Simulation summary

A neutral cadmium monovacancy in Sc2CdSnO6 (R3, no. 146) (40 atoms per supercell) was studied in DFT-r2SCAN, where its net spin moment of the cell equals 2 μB and its largest spin moment on one atom equals 0.386 μB.
Cd substituting for Al in BaAlBO3F2 (P-62c) (1 in 6) was studied in DFT-r2SCAN, where its net spin moment of the cell equals 1 μB and its largest spin moment on one atom equals 0.156 μB.
Within HSEsol, a neutral iron monovacancy in Ba3RuFe2O9 (P-3m1, no. 164) (30 atoms per supercell) is found to have a net spin moment of the cell of 16 μB and a largest spin moment on one atom of 3.934 μB.
Zr substituting for Ta in VTaO4 (I41md) (1 in 6) was studied in revM11, where its net spin moment of the cell equals 11 μB and its largest spin moment on one atom equals 1.888 μB.
Fe substituting for V in SrV2O5 (Pmmn) (1 in 8) was studied in vdW-DF2 (remark: doubtful: the moment doesn't fit the electron count, so bands are partly filled on this k-mesh), where its net spin moment of the cell equals 3.321 μB and its largest spin moment on one atom equals 3.609 μB.
Palladium replacing yttrium in orthorhombic yttrium nickelate perovskite (sublattice concentration 1/8) was studied in DFT-HSE06, where its net spin moment of the cell equals 7 μB.
Within TM, a neutral sulfur monovacancy (site 5 of 5) in W3MoS5Te3 (Pm, no. 6) (24 atoms per supercell) (remark: doubtful) is found to have a net spin moment of the cell of 0.125 μB and a largest spin moment on one atom of 0.088 μB.
A neutral hydrogen interstitial in HPbSeBr (C2/m, no. 12) (24 atoms per supercell) was studied in rVV10, where its net spin moment of the cell equals 1 μB and its largest spin moment on one atom equals 0.296 μB.
Within DFT-PBEsol, Ni substituting for Li in ilmenite-type LiNbO3 (R-3) (1 in 8) is found to have a net spin moment of the cell of 1 μB and a largest spin moment on one atom of 1.061 μB.
Within vdW-DF-cx, Fe substituting for Mo in La2MoO5 (I4/m) (1 in 4) is found to have a net spin moment of the cell of 2 μB and a largest spin moment on one atom of 1.174 μB.
Within DFT-r2SCAN, nitrogen replacing oxygen (site 2 of 2) in a sheet of molybdenum dichloride dioxide (25% N-doped) is found to have a net spin moment of the cell of 1 μB and a largest spin moment on one atom of 0.433 μB.
A neutral Ni vacancy in CoNi (P-3m1) (36-atom cell) was studied in DFT-r2SCAN (remark: doubtful), where its net spin moment of the cell equals 43.94 μB.
A neutral indium monovacancy (site 3 of 5) in ordered In0.625Al0.375P (Cm, no. 8) (32 atoms per supercell) was studied in r2SCAN+rVV10 (remark: doubtful: the moment doesn't fit the electron count, so bands are partly filled on this k-mesh), where its net spin moment of the cell equals 1.222 μB and its largest spin moment on one atom equals 0.435 μB.
Within rMS-RPBEl, V substituting for S in BaMgS2O8 (R-3) (16.7% V) is found to have a net spin moment of the cell of 1 μB and a largest spin moment on one atom of 0.609 μB.
Within DFT (LDA), sulfur replacing nitrogen in Ba4N2FBr (R-3m, no. 166) (sublattice concentration 1/8) (remark: doubtful) is found to have a net spin moment of the cell of 0.000 μB and a largest spin moment on one atom of 0.000 μB.
Vanadium replacing germanium in CaMnGe2O7 (C2, no. 5) (sublattice concentration 1/6) was studied in mTASK, where its net spin moment of the cell equals 10 μB and its largest spin moment on one atom equals 3.923 μB.
Within r2SCAN+D3(BJ), indium replacing hafnium in strontium hafnate (Pnma, no. 62) (sublattice concentration 1/8) is found to have a net spin moment of the cell of 1 μB and a largest spin moment on one atom of 0.122 μB.
Within DFT-PBEsol, tungsten replacing indium in Ni3In (P6_3/mmc, no. 194) (sublattice concentration 1/6) is found to have a net spin moment of the cell of 0.000 μB and a largest spin moment on one atom of 0.000 μB.
Within DFT-PBEsol, gold replacing silicon in tetragonal silicon disulfide (sublattice concentration 1/8) is found to have a net spin moment of the cell of 1 μB and a largest spin moment on one atom of 0.115 μB.
Sc substituting for Ho in HoBi2O4Cl (P4/mmm) (1 in 4) was studied in DFT-r2SCAN, where its net spin moment of the cell equals 12 μB and its largest spin moment on one atom equals 3.966 μB.
Within DFT-r2SCAN, niobium replacing aluminum in zinc aluminate spinel (sublattice concentration 1/8) is found to have a net spin moment of the cell of 2 μB and a largest spin moment on one atom of 1.472 μB.
Zn substituting for Li in Li3NbO4 (I-43m) (1 in 12) was studied in DFT-r2SCAN, where its net spin moment of the cell equals 1 μB and its largest spin moment on one atom equals 0.331 μB.
A neutral Na vacancy in a sheet of NaTaOCl4 (28-atom cell) was studied in DFT-r2SCAN, where its net spin moment of the cell equals 1 μB and its largest spin moment on one atom equals 0.068 μB.
A neutral gadolinium monovacancy in gadolinium pyrosilicate (C2/m, no. 12) (33 atoms per supercell) was studied in DFT-r2SCAN (remark: doubtful: the cell isn't fully relaxed), where its net spin moment of the cell equals 36 μB and its largest spin moment on one atom equals 6.911 μB.
Within DFT-r2SCAN, hydrogen replacing oxygen in Sr4IrO6 (R-3c, no. 167) (sublattice concentration 1/24) is found to have a net spin moment of the cell of 3 μB and a largest spin moment on one atom of 0.511 μB.
Within optPBE-vdW, chlorine replacing oxygen (3-fold site) in MgNi4O8 (R-3m, no. 166) (sublattice concentration 1/16) (remark: not the ground state) is found to have a net spin moment of the cell of 5 μB and a largest spin moment on one atom of 1.536 μB.
Within OFR2, a neutral hydrogen interstitial defect in Fischer's salt (K3CoN6O12) (44 atoms per supercell) is found to have a net spin moment of the cell of 1 μB and a largest spin moment on one atom of 0.306 μB.
Zirconium replacing molybdenum in wolframite-type magnesium molybdate (P2/c, no. 13) (25% Zr-doped) was studied in LDA+U, where its net spin moment of the cell equals 1.999 μB and its largest spin moment on one atom equals 0.519 μB.
Within DFT-PBEsol, a neutral gallium monovacancy (site 2 of 7) in Ga7P3AsSb3 (P1, no. 1) (42 atoms per supercell) (remark: doubtful: it relaxed to a cell whose proportions differ from the given one's by over 8%) is found to have a net spin moment of the cell of 0.248 μB and a largest spin moment on one atom of 0.017 μB.
Within AM05, a neutral hydrogen interstitial defect in RbKI2O6 (Pm, no. 6) (30 atoms per supercell) is found to have a net spin moment of the cell of 1 μB and a largest spin moment on one atom of 0.663 μB.
Within DFT-PBEsol, a neutral S vacancy (site 1 of 2) in CsScS2 (R3m) (28-atom cell) (remark: doubtful: the moment doesn't fit the electron count, so bands are partly filled on this k-mesh) is found to have a net spin moment of the cell of 1.01 μB and a largest spin moment on one atom of 0.069 μB.
Within DFT-PBEsol, lead replacing scandium in strontium scandate (Cmcm, no. 63) (sublattice concentration 1/12) (remark: doubtful: the moment doesn't fit the electron count, so bands are partly filled on this k-mesh) is found to have a net spin moment of the cell of 0.782 μB and a largest spin moment on one atom of 0.133 μB.